Relaxed structures from a DFT study of an ordered monolayer of the carboxylic acid C7H5F9O2 (R-COOH → RCOO* + H*, R = 1H,1H,2H,2H-perfluorohexyl, H* on a surface anion) on bare AlN(10-10)

They can include metastable forms, forms that only their symmetry keeps from distorting, and reference structures, such as a clean host or a free molecule. Many lattices were held, and may come from another functional. Learned potentials proposed many of the starting structures, and made any amorphous part.

A slab (16 Al, 7 C, 9 F, 5 H, 16 N and 2 O atoms), relaxed in rev-vdW-DF2 with the first 16 atoms held:
55
Lattice="-5.0804 2.9243 0 -0.3952 -5.8486 0 0 0 36" pbc="T T F"
N -4.994 -0.531 1
N -2.256 0.931 1
Al -4.17 -2.074 1.201
Al -1.432 -0.612 1.201
Al -1.557 -3.671 1.763
N -2.452 -1.996 1.84
Al -3.9 0.716 1.763
N -4.794 2.39 1.84
N -1.293 -4.165 3.64
N -3.636 0.221 3.64
Al -0.405 -5.829 3.68
Al -2.747 -1.443 3.68
Al -2.936 -4.384 4.512
Al -0.198 -2.921 4.512
N -3.832 -2.706 4.535
N -1.094 -1.244 4.535
Al -4.112 -2.18 6.344
Al -1.373 -0.727 6.349
N -5.01 -0.506 6.332
N -2.262 0.954 6.337
N -2.47 -1.986 7.237
Al -3.919 0.748 7.215
N -4.807 2.432 7.245
Al -1.563 -3.651 7.251
Al -2.695 -1.44 9.046
N -3.636 0.21 8.999
N -1.28 -4.16 9.113
Al -0.049 -0.017 9.074
Al -0.21 -2.81 9.897
N -3.814 -2.738 9.887
N -1.106 -1.238 9.923
Al -2.562 1.434 9.886
H -3.998 -2.454 10.859
O -4.601 -0.364 11.608
O -2.724 0.905 11.663
C -3.467 -0.04 12.107
H -2.979 -1.908 12.946
H -0.851 -0.564 12.93
C -2.975 -0.851 13.273
C -1.582 -0.435 13.747
H -1.574 0.624 14.048
H -3.724 -0.781 14.079
F -1.005 -2.606 14.542
F -3.89 1.818 14.701
C -1.163 -1.28 14.928
C -4.905 2.095 15.595
F -5.329 -2.399 15.778
F -2.145 -1.268 15.898
F -2.565 -4.173 16.78
F -4.524 0.077 16.795
C -4.564 1.431 16.969
C -3.606 -3.98 17.622
F -0.46 -1.188 17.872
F -3.647 -2.679 17.978
F -3.011 1.121 18.729

A slab (16 Al, 7 C, 9 F, 5 H, 16 N and 2 O atoms), relaxed in rev-vdW-DF2 with the first 16 atoms held:
55
Lattice="5.4756 2.9243 0 -2.3426 4.3864 0 0 0 36" pbc="T T F"
N 0.482 2.393 1
N 3.22 3.856 1
Al 1.306 0.851 1.201
Al 4.044 2.313 1.201
Al -1.162 2.178 1.763
Al 1.576 3.64 1.763
N -2.057 3.853 1.84
N 0.681 5.315 1.84
N -0.898 1.683 3.64
N 1.839 3.146 3.64
Al -0.01 0.019 3.68
Al 2.728 1.481 3.68
Al 0.197 2.927 4.512
Al 2.935 4.389 4.512
N -0.699 4.605 4.535
N 2.039 6.067 4.535
Al 4.096 2.204 6.343
N 0.48 2.421 6.336
N 3.196 3.876 6.333
Al 1.371 0.739 6.35
Al -1.176 2.204 7.206
N 3.396 6.796 7.225
Al 1.562 3.667 7.259
N 0.674 5.35 7.258
Al 0.049 0.033 9.037
N -0.894 1.674 8.994
Al 2.678 1.436 9.085
N 1.845 3.145 9.118
Al 0.121 2.988 9.893
Al 2.97 4.412 9.881
N -0.709 4.591 9.906
N 2.051 6.048 9.905
H 1.888 6.338 10.879
O 0.045 2.305 11.647
O 3.568 4.076 11.627
C -0.749 1.439 12.125
H -0.529 5.043 12.974
H 2.674 6.907 13.118
C -0.328 0.67 13.346
C 1.111 0.98 13.762
H 1.239 2.062 13.907
H 4.432 3.818 14.154
F 1.447 4.496 14.765
F -0.927 3.282 14.867
C -0.898 4.661 15.055
F 2.997 1.992 15.627
C 0.51 5.015 15.631
F 0.5 0.557 16.015
F 3.219 4.521 16.805
F 0.701 3.146 17.088
C 0.815 4.506 17.078
C 2.226 4.878 17.649
F -0.097 5.033 17.947
F 2.304 6.206 17.879
F 2.4 4.224 18.819

A slab (16 Al, 7 C, 9 F, 5 H, 16 N and 2 O atoms), relaxed in rev-vdW-DF2 with the first 16 atoms held:
55
Lattice="-5.0804 2.9243 0 -0.3952 -5.8486 0 0 0 36" pbc="T T F"
N -4.994 -0.531 1
N -2.256 0.931 1
Al -4.17 -2.074 1.201
Al -1.432 -0.612 1.201
Al -1.557 -3.671 1.763
N -2.452 -1.996 1.84
Al -3.9 0.716 1.763
N -4.794 2.39 1.84
N -1.293 -4.165 3.64
N -3.636 0.221 3.64
Al -0.405 -5.829 3.68
Al -2.747 -1.443 3.68
Al -2.936 -4.384 4.512
Al -0.198 -2.921 4.512
N -3.832 -2.706 4.535
N -1.094 -1.244 4.535
Al -1.376 -0.718 6.343
N -5.009 -0.513 6.337
N -2.268 0.961 6.333
Al -4.107 -2.187 6.35
N -2.45 -1.975 7.236
Al -3.919 0.749 7.215
N -4.824 2.424 7.245
Al -1.569 -3.654 7.251
Al -2.775 -1.481 9.044
N -3.625 0.217 9
N -1.305 -4.172 9.114
Al -5.437 -2.893 9.074
Al -3.026 -4.301 9.886
N -3.834 -2.685 9.913
N -1.075 -1.283 9.892
Al -5.234 -0.007 9.899
H -1.218 -0.971 10.862
O -2.626 0.744 11.606
O -4.703 -0.167 11.681
C -3.515 -0.011 12.135
H -3.108 -1.872 12.978
H -0.973 -0.49 13.195
C -3.129 -0.824 13.339
C -1.785 -0.405 13.936
H -3.944 -0.77 14.077
H -1.818 0.646 14.263
F -1.277 -2.591 14.744
F -4.149 1.813 14.935
C -1.425 -1.264 15.127
C -0.092 -0.826 15.817
F -0.512 -5.319 15.996
F -2.435 -1.234 16.065
F -2.848 -4.153 17.029
F -4.798 0.084 17.024
C -4.848 1.438 17.193
C -3.504 1.886 17.859
F -0.758 -1.185 18.082
F -3.951 -2.66 18.208
F -3.311 1.145 18.972

A slab (40 Al, 14 C, 18 F, 10 H, 40 N and 4 O atoms), relaxed in rev-vdW-DF2 with the first 40 atoms held:
126
Lattice="-13.2937 -1.4621 0 -0.3952 -5.8486 0 0 0 36" pbc="T T F"
N -5.389 -6.379 1
N -13.207 -4.917 1
N -2.651 -4.917 1
N -10.469 -3.455 1
N -7.731 -1.993 1
Al -12.383 -6.46 1.201
Al -9.645 -4.998 1.201
Al -6.907 -3.536 1.201
Al -4.17 -2.074 1.201
Al -1.432 -0.612 1.201
N -10.665 -6.383 1.84
Al -4.295 -5.133 1.763
N -7.927 -4.92 1.84
Al -12.113 -3.671 1.763
Al -1.557 -3.671 1.763
N -5.19 -3.458 1.84
Al -9.376 -2.209 1.763
N -13.008 -1.996 1.84
N -2.452 -1.996 1.84
Al -6.638 -0.747 1.763
N -4.031 -5.627 3.64
N -11.849 -4.165 3.64
N -1.293 -4.165 3.64
N -9.112 -2.703 3.64
N -6.374 -1.241 3.64
Al -10.961 -5.829 3.68
Al -0.405 -5.829 3.68
Al -8.223 -4.367 3.68
Al -5.485 -2.905 3.68
Al -2.747 -1.443 3.68
N -12.045 -7.092 4.535
Al -5.674 -5.846 4.512
N -9.308 -5.63 4.535
Al -2.936 -4.384 4.512
N -6.57 -4.168 4.535
Al -10.754 -2.921 4.512
Al -0.198 -2.921 4.512
N -3.832 -2.706 4.535
Al -8.017 -1.459 4.512
N -1.094 -1.244 4.535
N -5.398 -6.35 6.33
Al -9.59 -5.102 6.346
N -13.219 -4.901 6.329
N -2.671 -4.899 6.333
Al -6.838 -3.654 6.35
Al -4.111 -2.182 6.342
N -7.738 -1.975 6.328
Al -12.324 -6.578 6.353
N -10.488 -3.427 6.353
Al -1.375 -0.722 6.353
Al -7.041 -6.563 7.211
N -7.954 -4.893 7.243
Al -12.156 -3.648 7.23
Al -1.579 -3.645 7.222
N -5.188 -3.436 7.237
Al -9.375 -2.174 7.218
N -13.02 -1.973 7.232
N -2.483 -1.968 7.239
N -10.666 -6.348 7.254
Al -4.304 -5.117 7.254
N -1.295 -4.173 9.002
Al -5.506 -2.944 9.048
N -6.357 -1.242 8.996
Al -11 -5.861 9.079
N -4.041 -5.642 9.111
Al -8.159 -4.369 9.07
N -11.868 -4.191 9.094
N -9.09 -2.71 9.081
Al -2.691 -1.441 9.071
Al -0.014 -0.007 9.092
Al -10.835 -2.791 9.665
N -12.049 -7.096 9.904
Al -5.752 -5.763 9.888
N -9.294 -5.659 9.908
Al -2.89 -4.407 9.913
N -6.567 -4.149 9.911
Al -0.3 -2.863 9.908
N -3.811 -2.751 9.898
Al -7.96 -1.458 9.894
N -1.093 -1.239 9.899
H -9.424 -5.389 10.895
H -3.949 -2.435 10.868
O -0.376 -3.571 11.649
O -5.358 -0.7 11.616
O -2.392 -4.604 11.701
O -7.436 -1.61 11.658
C -6.269 -1.422 12.15
C -1.23 -4.352 12.189
H -11.994 -1.342 12.258
H -13.229 -2.588 12.469
F -9.991 -2.539 12.73
F -8.166 -4.51 13.028
F -11.246 -4.346 12.97
C -12.697 -1.775 12.992
H -5.933 -3.23 13.11
C -0.795 -5.073 13.441
C -5.956 -2.166 13.415
H -3.807 -1.813 13.356
C -10.729 -3.262 13.641
F -9.392 -6.056 13.987
H -1.665 -5.499 13.96
H -13.581 -5.816 14.1
C -11.915 -2.37 14.134
H -6.809 -2.066 14.102
C -4.644 -1.755 14.072
C -8.75 -4.89 14.195
H -4.688 -0.718 14.438
C -9.734 -3.792 14.723
F -4.305 -3.988 14.824
F -12.716 -3.157 14.94
F -1.988 -2.717 14.981
F -11.371 -1.394 14.951
F -7.771 -5.093 15.109
F -8.974 -2.754 15.181
C -4.331 -2.664 15.24
F -10.419 -4.332 15.768
C -2.953 -2.354 15.89
F -2.859 -1.001 16.08
F -5.305 -2.57 16.214
F -0.405 -3.819 16.892
F -3.043 -4.36 17.192
C -2.658 -3.052 17.255
C -1.158 -3.031 17.695
F -0.669 -1.771 17.663
F -3.381 -2.425 18.226
F -1.069 -3.502 18.958

A slab (40 Al, 14 C, 18 F, 10 H, 40 N and 4 O atoms), relaxed in rev-vdW-DF2 with the first 40 atoms held:
126
Lattice="-1.9475 10.235 0 -7.8182 1.4622 0 0 0 36" pbc="T T F"
N -2.256 0.931 1
N -7.336 3.856 1
N -4.598 5.318 1
N -1.861 6.78 1
N -6.941 9.704 1
Al -6.512 2.313 1.201
Al -3.774 3.775 1.201
Al -1.037 5.237 1.201
Al -6.117 8.161 1.201
Al -3.379 9.623 1.201
Al -1.162 2.178 1.763
N -4.794 2.39 1.84
N -2.057 3.852 1.84
Al -6.243 5.102 1.763
Al -3.505 6.564 1.763
N -7.137 6.777 1.84
N -4.399 8.239 1.84
Al -8.585 9.489 1.763
Al -5.847 10.951 1.763
N -9.48 11.163 1.84
N -0.898 1.683 3.64
N -5.979 4.608 3.64
N -3.241 6.07 3.64
N -8.321 8.994 3.64
N -5.583 10.456 3.64
Al -0.01 0.019 3.68
Al -5.09 2.944 3.68
Al -2.352 4.406 3.68
Al -7.433 7.33 3.68
Al -4.695 8.792 3.68
Al -2.541 1.465 4.512
N -6.175 1.681 4.535
N -3.437 3.143 4.535
Al -7.621 4.389 4.512
Al -4.884 5.851 4.512
N -8.517 6.067 4.535
Al -2.146 7.314 4.512
N -5.78 7.529 4.535
N -3.042 8.991 4.535
Al -7.226 10.238 4.512
N -2.259 0.954 6.333
Al -3.714 3.661 6.343
N -7.36 3.875 6.331
N -4.611 5.337 6.324
Al -6.062 8.055 6.34
N -6.956 9.728 6.329
Al -6.459 2.198 6.353
Al -0.976 5.12 6.354
N -1.868 6.806 6.355
Al -3.313 9.511 6.355
Al -3.912 0.745 7.207
N -4.799 2.418 7.226
N -2.078 3.87 7.248
Al -6.267 5.128 7.203
Al -3.527 6.577 7.22
N -7.144 6.815 7.239
N -4.419 8.248 7.235
Al -8.589 9.538 7.244
Al -1.17 2.191 7.262
N -9.501 11.2 7.263
Al -5.147 2.899 9.037
N -5.992 4.591 8.983
Al -4.644 8.8 9.04
N -5.569 10.445 8.996
N -0.901 1.683 9.12
Al -2.284 4.401 9.071
N -3.254 6.042 9.078
Al -7.471 7.286 9.067
N -8.284 8.996 9.097
Al -7.801 1.464 9.158
Al -2.192 7.409 9.74
Al -2.574 1.455 9.885
N -6.156 1.68 9.923
N -3.44 3.13 9.884
Al -7.637 4.477 9.904
Al -4.933 5.819 9.853
N -8.511 6.066 9.911
N -5.759 7.499 9.889
N -3.048 8.967 9.927
Al -7.222 10.352 9.889
H -3.593 3.402 10.866
H -5.94 7.782 10.863
O -5.021 5.195 11.594
O -6.517 9.876 11.604
O -2.723 0.953 11.676
O -7.058 4.191 11.685
F -2.024 6.739 12.032
H -3.306 9.004 12.075
C -5.432 10.27 12.148
C -5.955 4.544 12.202
C -3.494 9.126 13.169
F -8.726 9.732 13.204
F -2.284 4.234 13.267
F -7.767 7.24 13.348
C -1.796 7.246 13.317
C -4.955 9.57 13.4
H -2.788 9.892 13.514
C -5.677 4.226 13.644
F -4.11 6.859 13.591
H -5.622 8.723 13.604
H -6.337 2.155 13.697
H -4.608 3.997 13.732
C -3.15 7.824 13.843
H -7.6 3.335 14.123
C -8.864 7.577 14.101
C -6.53 3.105 14.224
H -5.833 5.163 14.208
H -5.024 10.267 14.253
C -1.808 4.792 14.403
F -0.946 3.92 14.979
F -3.072 7.937 15.219
F -2.828 5.01 15.258
F -8.428 8.084 15.286
C -6.197 2.925 15.693
F -4.852 2.627 15.844
F -8.544 10.844 15.793
F -0.518 0.513 16.063
C -7.009 1.784 16.369
F -6.43 4.092 16.394
C -6.892 1.638 17.917
F -8.936 9.47 18.082
F -3.023 9.102 18.183
F -5.572 1.583 18.263
F -7.465 2.724 18.51
C -9.531 10.602 18.517
F -9.429 10.651 19.864

A slab (40 Al, 14 C, 18 F, 10 H, 40 N and 4 O atoms), relaxed in rev-vdW-DF2 with the first 40 atoms held:
126
Lattice="-1.9475 10.235 0 -7.8182 1.4622 0 0 0 36" pbc="T T F"
N -2.256 0.931 1
N -7.336 3.856 1
N -4.598 5.318 1
N -1.861 6.78 1
N -6.941 9.704 1
Al -6.512 2.313 1.201
Al -3.774 3.775 1.201
Al -1.037 5.237 1.201
Al -6.117 8.161 1.201
Al -3.379 9.623 1.201
Al -1.162 2.178 1.763
N -4.794 2.39 1.84
N -2.057 3.852 1.84
Al -6.243 5.102 1.763
Al -3.505 6.564 1.763
N -7.137 6.777 1.84
N -4.399 8.239 1.84
Al -8.585 9.489 1.763
Al -5.847 10.951 1.763
N -9.48 11.163 1.84
N -0.898 1.683 3.64
N -5.979 4.608 3.64
N -3.241 6.07 3.64
N -8.321 8.994 3.64
N -5.583 10.456 3.64
Al -0.01 0.019 3.68
Al -5.09 2.944 3.68
Al -2.352 4.406 3.68
Al -7.433 7.33 3.68
Al -4.695 8.792 3.68
Al -2.541 1.465 4.512
N -6.175 1.681 4.535
N -3.437 3.143 4.535
Al -7.621 4.389 4.512
Al -4.884 5.851 4.512
N -8.517 6.067 4.535
Al -2.146 7.314 4.512
N -5.78 7.529 4.535
N -3.042 8.991 4.535
Al -7.226 10.238 4.512
N -2.259 0.955 6.335
Al -3.712 3.662 6.342
N -7.361 3.875 6.331
N -4.612 5.337 6.323
Al -6.062 8.056 6.342
N -6.956 9.73 6.328
Al -6.46 2.198 6.354
Al -0.974 5.121 6.353
N -1.867 6.807 6.353
Al -3.313 9.512 6.356
Al -3.912 0.745 7.209
N -4.799 2.418 7.222
N -2.076 3.87 7.246
Al -6.27 5.129 7.203
Al -3.528 6.579 7.213
N -7.144 6.817 7.241
N -4.42 8.249 7.239
Al -8.588 9.54 7.242
Al -1.168 2.192 7.265
N -9.502 11.201 7.265
Al -5.146 2.903 9.031
N -5.992 4.596 8.982
Al -4.647 8.803 9.046
N -5.574 10.445 8.999
N -0.901 1.686 9.126
Al -2.278 4.401 9.069
N -3.252 6.043 9.065
Al -7.471 7.285 9.072
N -8.283 8.997 9.096
Al -7.802 1.467 9.162
Al -2.197 7.414 9.718
Al -4.93 5.829 9.842
Al -2.577 1.457 9.884
N -6.155 1.687 9.914
N -3.438 3.134 9.875
Al -7.628 4.474 9.921
N -8.508 6.062 9.916
N -5.762 7.506 9.896
N -3.049 8.967 9.933
Al -7.228 10.356 9.895
H -3.583 3.411 10.856
H -5.938 7.775 10.874
O -4.98 5.19 11.566
O -6.569 9.925 11.636
O -2.758 0.984 11.672
O -6.993 4.144 11.691
C -5.856 4.452 12.161
H -3.479 8.928 12.201
C -5.496 10.349 12.186
F -2.456 6.511 12.338
F -1.66 4.014 13.043
F -7.707 6.798 13.179
C -3.657 9.129 13.28
H -4.348 3.745 13.443
H -6.084 1.907 13.538
C -5.419 3.985 13.519
F -8.985 9.371 13.468
C -5.061 9.747 13.496
C -2.215 7.044 13.596
H -2.864 9.823 13.59
F -4.572 7.001 13.819
H -5.801 9 13.808
C -0.912 4.774 13.867
C -3.486 7.837 14.035
C -6.193 2.827 14.136
H -7.266 3.059 14.209
H -5.472 4.87 14.177
H -5.022 10.538 14.262
C -1.778 5.88 14.549
F -8.206 5.432 14.827
F -2.881 5.262 15.069
F -3.411 8.035 15.4
F -4.278 2.369 15.477
C -5.648 2.591 15.533
F -8.867 7.867 15.571
F -7.761 10.475 15.665
F -7.635 1.435 16.106
C -6.275 1.381 16.275
F -5.84 3.709 16.322
C -5.982 1.284 17.807
F -4.676 1.602 18.045
F -7.263 9.215 18.003
F -1.6 8.196 18.09
C -8.187 10.106 18.426
F -6.781 2.174 18.462
F -8.109 10.197 19.772

A slab (24 Al, 7 C, 9 F, 5 H, 24 N and 2 O atoms), relaxed in rev-vdW-DF2 with the first 24 atoms held:
71
Lattice="-7.8182 1.4622 0 -0.3952 -5.8486 0 0 0 36" pbc="T T F"
N -2.651 -4.917 1
N -7.731 -1.993 1
N -4.993 -0.531 1
Al -6.907 -3.536 1.201
Al -4.17 -2.074 1.201
Al -1.432 -0.612 1.201
Al -1.557 -3.671 1.763
N -5.19 -3.458 1.84
N -2.452 -1.996 1.84
Al -6.638 -0.746 1.763
Al -3.9 0.716 1.763
N -7.532 0.928 1.84
N -1.293 -4.165 3.64
N -6.374 -1.241 3.64
N -3.636 0.221 3.64
Al -0.405 -5.829 3.68
Al -5.485 -2.905 3.68
Al -2.747 -1.443 3.68
Al -2.936 -4.384 4.512
N -6.57 -4.168 4.535
Al -0.198 -2.921 4.512
N -3.832 -2.706 4.535
N -1.094 -1.244 4.535
Al -5.279 0.003 4.512
N -2.665 -4.891 6.325
N -7.743 -1.983 6.325
Al -1.376 -0.718 6.341
Al -6.841 -3.659 6.354
Al -4.111 -2.184 6.357
N -5.002 -0.499 6.353
Al -4.296 -5.082 7.237
Al -1.578 -3.639 7.21
N -2.459 -1.956 7.239
Al -6.658 -0.745 7.223
N -7.551 0.93 7.232
N -5.208 -3.421 7.254
Al -8.18 -4.365 9.036
N -1.295 -4.184 8.993
Al -5.451 -2.938 9.144
Al -2.789 -1.482 9.067
N -6.389 -1.267 9.081
N -3.597 0.232 9.09
Al -5.328 0.105 9.71
Al -2.941 -4.269 9.911
N -6.578 -4.19 9.91
Al -0.238 -2.954 9.879
N -3.821 -2.696 9.928
N -1.078 -1.272 9.88
H -1.28 -0.989 10.848
O -2.264 -4.742 11.633
O -0.399 -3.46 11.653
C -1.181 -4.334 12.175
H -6.856 -4.246 12.293
H -7.716 0.385 12.587
F -4.558 0.268 12.699
F -2.539 -1.513 13.134
F -5.927 -1.431 13.101
C -7.166 1.219 13.053
C -0.717 -4.968 13.466
F -3.933 -3.107 13.708
C -5.286 -0.369 13.682
H -1.572 -5.358 14.032
H -8.005 -2.748 14.06
C -3.285 -2.017 14.151
C -6.386 0.622 14.202
C -4.265 -0.932 14.716
F -6.168 -4.259 14.966
F -2.442 -2.391 15.146
F -7.217 -0.09 15.051
F -3.49 0.09 15.19
F -4.941 -1.497 15.756

A slab (24 Al, 7 C, 9 F, 5 H, 24 N and 2 O atoms), relaxed in rev-vdW-DF2 with the first 24 atoms held:
71
Lattice="-7.8182 1.4622 0 -0.3952 -5.8486 0 0 0 36" pbc="T T F"
N -2.651 -4.917 1
N -7.731 -1.993 1
N -4.993 -0.531 1
Al -6.907 -3.536 1.201
Al -4.17 -2.074 1.201
Al -1.432 -0.612 1.201
Al -1.557 -3.671 1.763
N -5.19 -3.458 1.84
N -2.452 -1.996 1.84
Al -6.638 -0.746 1.763
Al -3.9 0.716 1.763
N -7.532 0.928 1.84
N -1.293 -4.165 3.64
N -6.374 -1.241 3.64
N -3.636 0.221 3.64
Al -0.405 -5.829 3.68
Al -5.485 -2.905 3.68
Al -2.747 -1.443 3.68
Al -2.936 -4.384 4.512
N -6.57 -4.168 4.535
Al -0.198 -2.921 4.512
N -3.832 -2.706 4.535
N -1.094 -1.244 4.535
Al -5.279 0.003 4.512
N -2.658 -4.899 6.327
Al -6.851 -3.641 6.347
N -5.006 -0.511 6.327
Al -4.107 -2.187 6.351
N -7.749 -1.965 6.351
Al -1.368 -0.729 6.353
Al -4.307 -5.106 7.216
Al -1.593 -3.647 7.232
N -5.217 -3.433 7.238
N -2.463 -1.972 7.23
Al -6.638 -0.715 7.226
N -7.533 0.962 7.254
N -3.631 0.219 8.996
N -1.307 -4.189 9.092
Al -5.413 -2.913 9.069
Al -2.743 -1.467 9.09
N -6.356 -1.255 9.085
Al -0.043 -0.012 9.079
Al -0.276 -2.795 9.689
Al -3.025 -4.323 9.903
N -6.554 -4.201 9.911
N -3.823 -2.699 9.902
N -1.094 -1.245 9.905
Al -5.224 -0.004 9.902
H -6.683 -3.921 10.895
O -3.095 -5.021 11.649
O -4.724 -0.197 11.672
H -2.687 -2.443 12.21
C -3.567 0.052 12.174
F -0.338 -3.716 12.29
H -1.364 -1.293 12.357
C -2.178 -1.773 12.926
F -5.624 -3.314 13.169
C -3.163 -0.695 13.415
C -0.248 -3.288 13.614
F -7.078 -0.888 13.662
H -4.046 -1.136 13.889
F -0.464 -5.619 13.964
C -1.603 -2.621 14.028
H -2.664 -0.012 14.114
F -2.485 -3.633 14.393
C -6.104 -3.371 14.44
C -7.636 -3.065 14.461
F -5.884 -4.612 14.926
F -5.429 -2.487 15.204
F -1.345 -1.908 15.18
F -7.995 -2.89 15.764

A slab (24 Al, 7 C, 9 F, 5 H, 24 N and 2 O atoms), relaxed in rev-vdW-DF2 with the first 24 atoms held:
71
Lattice="-7.8182 1.4622 0 -0.3952 -5.8486 0 0 0 36" pbc="T T F"
N -2.651 -4.917 1
N -7.731 -1.993 1
N -4.993 -0.531 1
Al -6.907 -3.536 1.201
Al -4.17 -2.074 1.201
Al -1.432 -0.612 1.201
Al -1.557 -3.671 1.763
N -5.19 -3.458 1.84
N -2.452 -1.996 1.84
Al -6.638 -0.746 1.763
Al -3.9 0.716 1.763
N -7.532 0.928 1.84
N -1.293 -4.165 3.64
N -6.374 -1.241 3.64
N -3.636 0.221 3.64
Al -0.405 -5.829 3.68
Al -5.485 -2.905 3.68
Al -2.747 -1.443 3.68
Al -2.936 -4.384 4.512
N -6.57 -4.168 4.535
Al -0.198 -2.921 4.512
N -3.832 -2.706 4.535
N -1.094 -1.244 4.535
Al -5.279 0.003 4.512
N -2.662 -4.907 6.325
Al -4.113 -2.179 6.34
N -5.007 -0.504 6.326
Al -6.848 -3.646 6.355
N -7.739 -1.961 6.353
Al -1.366 -0.735 6.353
Al -4.314 -5.1 7.21
Al -1.577 -3.668 7.224
N -5.196 -3.418 7.237
N -2.471 -1.994 7.232
Al -6.64 -0.695 7.238
N -7.55 0.966 7.25
Al -2.702 -1.442 9.036
N -3.633 0.203 8.994
N -1.306 -4.19 9.081
Al -5.525 -2.943 9.062
N -6.334 -1.23 9.093
Al -7.794 1.45 9.138
Al -0.247 -2.82 9.717
Al -2.97 -4.418 9.883
N -6.559 -4.157 9.92
N -3.815 -2.736 9.885
N -1.099 -1.264 9.905
Al -5.283 0.122 9.903
H -4.031 -2.455 10.852
O -4.606 -0.331 11.629
O -3.109 -4.928 11.665
C -3.511 0.05 12.17
H -2.391 -2.353 12.273
F -8.014 -2.166 12.434
H -1.16 -1.123 12.5
C -1.985 -1.645 13.011
F -5.521 -3.311 13.293
C -3.062 -0.631 13.437
C -7.915 -1.719 13.74
F -6.917 -0.787 13.779
H -3.916 -1.123 13.915
C -1.444 -2.49 14.138
H -2.628 0.113 14.119
F -0.378 -5.491 14.171
F -2.351 -3.49 14.478
C -5.981 -3.302 14.568
C -7.502 -2.944 14.612
F -5.79 -4.528 15.102
F -5.265 -2.409 15.289
F -1.217 -1.77 15.287
F -7.823 -2.715 15.918
